Computed values

formula & symmetry & system & theory & remark & DOS near EF (about ±0.4 eV) [states/eV per atom] \\
\hline
HfTiGe2Si2 & F222, No. 22 & - & DFT-PBEsol & - & 0.350 \\
MgAu2PbSn2 intermetallic & R3m, No. 160 & Ge at the Sn position (3-fold site), with 7.14% germanium & DFT-PBE & - & 0.377 \\
hafnium tantalum carbide (HfTaC2) & P4/mmm, No. 123 & N at the C position (next to 2 Hf and 4 Ta), with 12.5% nitrogen & rev-vdW-DF2 & - & 0.254 \\
NbW2Mo intermetallic & C2/m, No. 12 & - & rSCAN & - & 0.441 \\
Sn2GeSi & R-3m & Ga substituting for Ge, 12.5% Ga & optB88-vdW & - & 0.150 \\
LuB6 (lutetium hexaboride) & Pm-3m, No. 221 & - & SCAN & - & 0.114 \\
4H hexagonal silver & - & - & DFT (LDA) & - & 0.278 \\
platinum palladium nickel silicide (PtPd2NiSi4) & P4mm, No. 99 & Sb at the Si position (next to 4 Ni, 1 Pd, 1 Pt and 4 Si), -2.4% equibiaxial strain parallel to (001), Sb doping level 6.25% & DFT-PBEsol & - & 0.314 \\
TiWTaC3 & Imm2 & neutral C vacancy (site 3 of 3), 30-atom cell & DFT-PBE & - & 0.359 \\
RuCoAl12 & Amm2 & neutral Al vacancy (next to 9 Al and 2 Ru), 28-atom cell & DFT-PBE & - & 0.321 \\
NbSi2C3 & P3m1, No. 156 & neutral Si-site vacancy (site 1 of 2), 24 atoms per supercell & DFT-PBE & doubtful & 0.401 \\
L12 Pt3In & Pm-3m & - & PW91 & - & 0.657 \\
nickel zinc selenide (NiZnSe2) & R-3m, No. 166 & In at the Zn position, -1.6% equibiaxial strain in (0001) ∥ cubic {111}, replacing 1 in every 7 & DFT-PBE & - & 0.595 \\
TaMoS2Se2 & P3m1, No. 156 & Te at the Se position (next to 3 Mo), 1 out of 8 & PBE+D3(BJ) & - & 0.357 \\
GaBSb2 & P3m1, No. 156 & neutral Ga-on-Sb antisite defect (next to 4 B), 32 atoms per supercell & DFT-r2SCAN & - & 0.134 \\
Sn2S2SeTe & P3m1, No. 156 & Sb at the Te position, (0001) biaxial strain ε∥ = -2% (ordered-cell indexing), 1 of 4 sublattice sites & PBE+D3(BJ) & - & 0.299 \\